Cd3MgSeTe3 (Pmm2) (under uniaxial strain of +2% in the [010] direction, other dimensions fixed) was studied in HSE06, where its calculated electronic band gap equals 1.67 eV.

In experiments on AgAlTe2 (I-42d), the band gap is 2.27 eV (chalcopyrite, 300 K). silver aluminum ditelluride (I-42d) was studied in MN12-SX, where its calculated smallest valence-to-conduction band gap at the same k-point equals 2.130 eV.

Cs2O2S2W (C2/c) was studied in r²SCAN, where its calculated electronic band gap equals 3.05 eV.

Within r²SCAN, Cl2CuK (I-42d) (+1.5% (001) biaxial strain) is found to have an atomic volume of 24.2 Å^3/atom.